DFT results

PBEsol predicts that TiSn3S6Se2 (C2/m) has a θ_D from elastic constants of 265.9 K.
r²SCAN predicts that In2Se5 (I4/m) has a volume of 28.1 Å^3/atom.
HSE06 gives CuSbS (Pmn21) a θ_D from elastic constants of 222.3 K.
r²SCAN+rVV10 predicts that Zr5VC6 (P-3m1) has a volume of 12.3 Å^3/atom.
r²SCAN gives MoW5 (C2/m) an enthalpy of formation of 0.00 eV atom⁻¹.
WC gives Fe2Co3Ge (P-3m1) (-3% uniaxial strain along [0001]) a D(E) averaged from about 0.2 eV below to about 0.2 eV above E_F of 0.866 states/eV per atom, a spin polarization near E_F of -57.82 % and a largest on-site spin moment of 2.759 μ_B.
PET-OMat-S (machine-learned potential) gives Sn6STe5 (P-3m1) (remark: without LO-TO splitting) a highest optical phonon frequency at Γ of 182 cm-1.
HSE06 predicts that Na2ThPbSeS3 (Pm) has a volume of 25.9 Å^3/atom.
PET-OMat-S+D3(BJ) (machine-learned potential) gives Ga7As4Sb3 (R3m) a frequency of the lowest Γ-point optical mode (negative values denote imaginary frequencies) of 27.80 cm-1, a lattice thermal conductivity (κ_xx + κ_yy + κ_zz)/3 at 300 K of 13.20 W/(m·K), a phonon thermal conductivity perpendicular to the c-axis at 300 K of 14.59 W/(m·K), a c-axis lattice thermal conductivity at 300 K of 10.42 W/(m·K) and a Tr(κ_L)/3 at 300 K with zero isotopic mass variance of 13.40 W/(m·K).
rVV10 gives CdBr2 (P3m1) a frequency of the lowest Γ-point optical mode (negative values denote imaginary frequencies) of 17.61 cm-1.
MS-B86bl gives V3Mn2Co (P4/mmm) a D(E) averaged from about 0.4 eV below to about 0.4 eV above E_F of 0.580 states/eV per atom, a spin polarization near E_F of 43.62 % and a largest on-site spin moment of 1.300 μ_B.
CHGNet 0.3.0 (machine-learned potential) predicts that ordered K0.5Li0.5CuBr2 (I222) (+1% uniaxial strain along [010], other dimensions held) (remark: without LO-TO splitting) has a highest optical phonon frequency at Γ of 285 cm-1.
PET-OMAD-S (machine-learned potential) predicts that ordered PbS0.5Se0.5 (C2/m) has a VRH shear modulus G of 23.42 GPa, a Young's modulus E in the Hill approximation of 60.79 GPa, a Hill-averaged Poisson ratio of 0.298, a longitudinal wave velocity of the polycrystalline aggregate of 3.176 km/s, a transverse sound velocity v_t of the polycrystalline aggregate of 1.704 km/s and a θ_D from elastic constants of 188.8 K.
TPSS predicts that ordered NaMgP0.5Sb0.5 (P4mm) has a CBM effective mass of 0.23 mₑ.
PBEsol gives AuAlS2 (R-3m) an enthalpy of formation of -0.75 eV atom⁻¹.
RPA@PBEsol predicts that CrFeCoGe (F-43m) (remark: doubtful: it includes the strain energy of another functional's geometry) has an enthalpy of formation of -0.06 eV atom⁻¹.
PBEsol predicts that ordered CsAuZnTe1.5Se0.5 (Cm) has a theoretical energy band gap of 1.38 eV.
PBEsol gives InBSb2 (P-4m2) (-2% uniaxial strain along [100]) a frequency of the lowest Γ-point optical mode (negative values denote imaginary frequencies) of 21.82 cm-1.
r²SCAN gives La2FeSn (R3m) (remark: not the ground state; without LO-TO splitting) a highest optical phonon frequency at Γ of 195 cm-1.
HSE06 gives CdAl4As4S (R3m) (+1.5% biaxial strain in the (0001) plane, other dimensions held) a theoretical energy band gap of 2.28 eV.
HSEsol predicts that Ti3Te2 (I4/mmm) has a theoretical energy band gap of 0.00 eV.
WC gives ErInCu4 (F-43m) a magnetic moment of 0.44 Bohr magnetons per atom.
PET-OMat-S (machine-learned potential) gives ordered In0.125Ga0.5Al0.375Sb (R3m) a VRH shear modulus G of 26.65 GPa, a Young's modulus E in the Hill approximation of 66.53 GPa, a single-crystal elastic constant C11 of 83.47 GPa, a single-crystal elastic constant C12 of 26.49 GPa, a single-crystal elastic constant C13 of 21.34 GPa and a single-crystal elastic constant C33 of 91.04 GPa.
MACE-MPA-0 (machine-learned potential) gives InTe (Fm-3m) (-1.2% biaxial strain in the (111) plane) (remark: without LO-TO splitting) a highest optical phonon frequency at Γ of 72 cm-1.